{"formula": "InGaZnO4", "sg": "P2/m", "case": "pair made of an O vacancy and a substitutional Si impurity at the Ga site (V_O–Si_Ga), with its cations ordered, on the O site with 1 Ga + 3 In neighbours at a mean 2.15 Å, net spin 0 μB at charge +3 and 1 μB at charge +2", "xc": "DFT-HSE06", "remark": "one charge is never the lowest (negative U); the pair isn't bound at some charges; such energies were too low in their lab check", "vertical defect-to-conduction-band transition energy, initial charge +2 [eV]": 1.23, "Eem for hole capture at q = +2 (vertical, if radiative) [eV]": 1.79}
{"formula": "elementary step *SiI2OC(CH3)(CHC(CH3)(O)) → *SiIOC(CH3)(CHC(CH3)(O)) + *I on the Si termination of PtSi(011) (cell axes b < a < c)", "xc": "harmonic transition-state theory on r2SCAN+rVV10//rev-vdW-DF2", "remark": "the same calculation in rev-vdW-DF2 missed its lab check on barriers", "lg(k_fwd/s⁻¹) at 200 °C": 10.6, "lg(k_fwd/s⁻¹) at 300 °C": 11.0, "lg(k_fwd/s⁻¹) at 400 °C": 11.3, "log10 of the reverse rate coefficient in s⁻¹ per surface site at 300 °C, for unit coverages of the reacting species": 6.2}
{"formula": "bond-switching model of amorphous SiO2 at normal density", "case": "reaction Si-O + HF → Si-F + H-O of one molecule with one Si-O bond, at one 1.64 Å bond picked for a low transition state, with the attacked Si bonded to 4 O, and the leaving O to 2 Si at an angle of 129° to the bond, at the transition state", "xc": "r2SCAN+rVV10", "remark": "the glass is a bond-switching model; the highest of 2 saddles", "ν_imag (rest of the glass frozen) [cm-1]": 546, "interatomic distance from the attacked Si center to the leaving-group O [Å]": 1.78, "distance from the molecule-derived F to the attacked Si site [Å]": 1.93, "distance between the F of the molecule and the transferred H [Å]": 1.19, "separation between the departing oxygen and the hydrogen being transferred [Å]": 1.17}
{"formula": "gas-phase reaction [GaMe2(OH)]2 → 2 GaMe2(OH)", "xc": "a collision-limit estimate on CCSD(T)//PBE0-D3(BJ)", "remark": "not checked against measurements", "log10 of the upper limit to the high-pressure-limit rate constant (s⁻¹) at 200 °C": 0.5, "log10 of the upper limit to the high-pressure-limit rate constant (s⁻¹) at 300 °C": 3.9, "log10 of the upper limit to the high-pressure-limit rate constant (s⁻¹) at 400 °C": 6.3}
{"formula": "TlMo6S8", "sg": "R-3", "case": "r2SCAN structure", "xc": "r2SCAN + Boltzmann transport with a constant mean free path", "remark": "not checked against measurements", "transverse ordinary magnetoresistance Δρ/ρ0 (three-axis mean, B × mean free path = 100 T·nm) [%]": 2.5, "transverse ordinary magnetoresistance Δρ/ρ0 (three-axis mean, B × mean free path = 1000 T·nm) [%]": 54, "ordinary (orbital) longitudinal magnetoresistance averaged over three axes at a field–mean-free-path product of 100 T nm [%]": 1.6, "ordinary (orbital) longitudinal magnetoresistance averaged over three axes at a field–mean-free-path product of 1000 T nm [%]": 33}
{"formula": "the reaction CH3CNHC* → CH3CNC* + H* on Ru(0001)", "xc": "harmonic transition-state theory on rev-vdW-DF2", "remark": "this method missed its lab check on barriers", "lg(k_fwd/s⁻¹) at 200 °C": 2.6, "lg(k_fwd/s⁻¹) at 300 °C": 4.5, "lg(k_fwd/s⁻¹) at 400 °C": 5.8, "log10 of the reverse rate coefficient in s⁻¹ per surface site at 300 °C, for unit coverages of the reacting species": 1.8}
{"formula": "monoclinic polymorph of Hf0.75Zr0.25O2 (space group P21/c)", "case": "stress-free, one quasi-random Hf24Zr8O64 cell", "xc": "r2SCAN+rVV10", "average Born effective charge of Hf [e]": 5.16, "average Born effective charge of Zr [e]": 5.23, "average Born effective charge of O [e]": -2.59}
{"formula": "periodic bulk crystal of LaCl3", "sg": "P63/m", "case": "etch reaction LaCl3(s) + PMe3(g) → LaCl3(PMe3)(g)", "xc": "rev-vdW-DF2//r2SCAN+rVV10", "remark": "only r2SCAN+rVV10 has a lab check's verdict", "net reaction energy per atom removed [eV]": 1.99}
{"formula": "amorphous phase of In-Ga-Zn-O with 2:1:1 cation stoichiometry", "case": "O atom (bonded to 2 In and 2 Zn; 3.28 Å from the defect) at interstitial H (charge +1; as a hydroxyl; nearest metals In at 2.6 Å, In at 2.8 Å, Ga at 2.8 Å, In at 2.9 Å and Ga at 3.1 Å)", "xc": "LAK on r2SCAN geometries", "remark": "such values missed their lab check; a learned potential made the glass", "NQCC C_Q for ¹⁷O [MHz]": -2.16}
{"formula": "elementary step acac* + H2O* -> Hacac* + OH* on the Rh(111) surface", "case": "Hacac: acetylacetone (enol), acac: acetylacetonate", "xc": "r2SCAN+rVV10//rev-vdW-DF2", "remark": "not checked against measurements; the slab's lower magnetic state isn't used", "surface reaction energy ΔE, each adsorbate in its own cell [eV]": 0.00}
{"formula": "NH3-assisted Si(OH)3-NHSiH3 + H2O reaction (aqueous Si–N cleavage, silicon nitride cluster model)", "case": "3 further explicit waters, etchant at 1 mol/L, associative path", "xc": "r2SCAN-D4/SMD//B3LYP-D4", "remark": "this method missed its lab check", "relative Gibbs energy of the pre-reactive complex (25 °C, separated reactants as zero) [kJ/mol]": 12.8, "G(TS1) − G(separated reactants) for Si–O formation at 25 °C [kJ/mol]": 55.6, "Gibbs free energy at 25 °C of adduct intermediate Int1 referenced to the infinitely separated reactants [kJ/mol]": 48.1, "relative Gibbs energy of the adduct INT2 (25 °C, separated reactants as zero) [kJ/mol]": 35.3, "Gibbs free energy of TS3 (H transfer) relative to the separated reactants at 25 °C [kJ/mol]": 45.4, "G(INT3, adduct) − G(separated reactants) at 25 °C [kJ/mol]": 26.6}
{"formula": "clean Si(001)-(2×1)", "case": "reaction BH3(g) → BH2* + H* (dissociative adsorption; BH2 goes to the Ge atom and H to the Si atom) at the two atoms of one dimer (bare Si and bare Ge), 2.36 nm² cell", "xc": "rev-vdW-DF2//r2SCAN+rVV10", "remark": "r2SCAN+rVV10 missed its lab check on barriers; other bonds change too", "reverse barrier [eV]": 0.24}
{"formula": "gas-phase reaction Co(C5Me5)2 → Co(C5Me5) + C5Me5", "xc": "r2SCAN-D4//PBE0-D3(BJ)", "remark": "not checked against measurements; a ground state's spin is unsure", "BDE at 298 K [kJ/mol]": 407.2}
{"formula": "fluorine-terminated m-ZrO2(-111) with a F surface density of 18.0 nm⁻²", "case": "reaction Zr* + 4 F* + 2 Hhfac(g) → Zr vacancy + ZrF2(hfac)2(g) + 2 HF(g) at a top Zr atom (originally bonded to already come out onto the surface, 6.4 Å from its site, and has 6 F), in a rebuilt form of the surface, 1.33 nm² cell", "xc": "rev-vdW-DF2//r2SCAN+rVV10", "remark": "r2SCAN+rVV10 missed its lab check on which materials etch; the surface has many rebuilt forms, and lower ones may exist; the surface is metastable, as it has a lower form", "net reaction energy per atom removed [eV]": 1.80}
{"formula": "Cu", "sg": "Fm-3m", "case": "intrinsic stacking fault on (111)", "xc": "LDA on r2SCAN geometries", "planar fault energy [mJ/m²]": 50.2}
{"formula": "bare W(110) versus amorphous SiO2 with 4.1 OH per nm²", "case": "initial uptake of (cyclopentadienyl)trimethoxohafnium after the inhibitor bis(dimethylamino)dimethylsilane (100 Pa; a layer with a one-molecule gap in each cell wherever it stays), precursor at 10 Pa", "xc": "transition-state theory on optB88-vdW//r2SCAN+rVV10 (no better than guessing on published processes)", "remark": "r2SCAN+rVV10 missed its lab check on sticking probabilities; first steps on ideal surfaces, not a film's selectivity; one patch of a glass that a learned potential made; the slab has a lower form; this approach missed its lab check on selectivity; uptake on SiO2 is rough; uptake on W(110) may be too high", "decadic logarithm of the uptake rate ratio r(W(110))/r(SiO2) at 150 °C": 0.1, "decadic logarithm of the uptake rate ratio r(W(110))/r(SiO2) at 250 °C": 1.4, "decadic logarithm of the uptake rate ratio r(W(110))/r(SiO2) at 350 °C": 2.6}
{"formula": "rutile SnO2", "case": "substitutional Zn impurity at the Sn site (Zn_Sn), in the growth that favours it most, with chemical potentials relative to the elements of -2.18 eV for Zn and -3.41 eV for Sn", "xc": "r2SCAN with HSE06 band edges", "remark": "not checked against measurements", "energy of formation for net charge +1 with the electron chemical potential at the VBM [eV]": 3.77, "energy of formation for net charge -2 with the electron chemical potential at the VBM [eV]": 6.88}
{"formula": "rutile TiO2 codoped with 1 Al_Ti and 1 F_O per 8 f.u.", "case": "lowest arrangement found, (110) film at -2% biaxial strain, space group Cm, the ideal rutile cell's axes a ≤ b", "xc": "DFT (LDA)", "remark": "the same calculation in PBEsol on the r2SCAN+rVV10 structure missed its lab check", "high-frequency dielectric constant along a": 6.23, "high-frequency dielectric constant along b": 6.23, "c-axis electronic dielectric constant": 7.22}
{"formula": "β-ZrF4(100)", "case": "ligand transfer F* + AlCl(CH3)2 → Cl* + AlF(CH3)2, which hands Cl to a top Zr atom (originally bonded to 6 F), 1.54 nm² cell", "xc": "r2SCAN+rVV10", "ZPE(TS) − ZPE(adsorbed state) [eV]": -0.01, "ΔZPE of the transition state relative to the separated reactants [eV]": 0.07, "zero-point energy correction to the pre-reaction adsorption energy [eV]": 0.07, "ΔZPE of reaction (separated reactants → separated products) [eV]": 0.00}
{"formula": "wurtzite BeO", "case": "substitutional Si impurity at the Be site (Si_Be), charge +2", "xc": "DFT-HSE06", "on-site spring constant k_min of silicon in the most compliant direction [eV/Å²]": 44.6, "on-site IFC of Si (intermediate axis) [eV/Å²]": 49.8, "on-site IFC of Si (stiffest axis) [eV/Å²]": 49.8}
{"formula": "α-Al2O3", "case": "pair made of a substitutional N impurity at the O site and a substitutional C impurity at the Al site (N_O–C_Al), charge +1, spin 1/2, about C1 symmetry, nucleus: Al with 5 O at 1.84 to 1.97 Å and 1 N at 2.05 Å, 2.05 Å from the atom with the most spin", "xc": "PBEsol on HSE06 geometries", "remark": "this charge is never the stable one; the isotropic part lacks core polarization", "isotropic component of the aluminum-27 hyperfine interaction [MHz]": -7.58, "b(²⁷Al) = (A∥ − A_iso)/2 [MHz]": 1.39}
{"formula": "Lu5Tl3", "sg": "P63/mcm", "case": "r2SCAN structure", "xc": "r2SCAN with spin–orbit coupling + Boltzmann transport with a constant mean free path", "remark": "the same calculation in r2SCAN missed its lab check; the mean Hall coefficient's sign depends on the scattering that is assumed", "ordinary RH at 295 K (H ∥ a, low-field limit, negative if electron-like) [×10⁻¹⁰ m³/C]": -2.64, "ordinary Hall resistivity per unit field ρH/B at 295 K for weak B along c (negative for electron-like conduction) [×10⁻¹⁰ m³/C]": -7.73, "ordinary RH at 295 K (low-field limit, directional average, negative if electron-like) [×10⁻¹⁰ m³/C]": -4.34}
{"formula": "hydroxylated monoclinic HfO2 (001) slab, 7.6 bridging OH per nm²", "case": "etch step HF(g) → F (on 1 Hf) + H (on 1 O) (HF splitting its H-F bond, starting over Hf and O), 1.06 nm² cell", "xc": "ωB97M-V//r2SCAN+rVV10", "remark": "not checked against measurements", "reaction energy relative to the separated reactants [eV]": -1.65}
{"formula": "Lu-substituted wurtzite GaN (41.7% cation-site substitution)", "case": "stress-free, one quasi-random Ga28Lu20N48 cell, single domain", "xc": "DFT-r2SCAN", "remark": "not checked against measurements", "stiffness matrix element C11 [GPa]": 242, "stiffness matrix element C12 [GPa]": 126, "stiffness matrix element C13 [GPa]": 120, "stiffness matrix element C33 [GPa]": 199, "stiffness matrix element C44 [GPa]": 67}